Compound; Symmetry; System; Functional; Remark; Net spin on all the B atoms [electrons]; Net spin on all the C atoms [electrons]; Net spin on all the Mg atoms [electrons]; Net spin on all the N atoms [electrons]
h-boron nitride; P6_3/mmc; C_B–Mg_B complex, charge -1, S = 1/2, close to C1 site symmetry, experimental lattice parameters; PBEsol on HSE06 geometries; this charge is never the stable one; 0.51; 0.34; 0.02; 0.14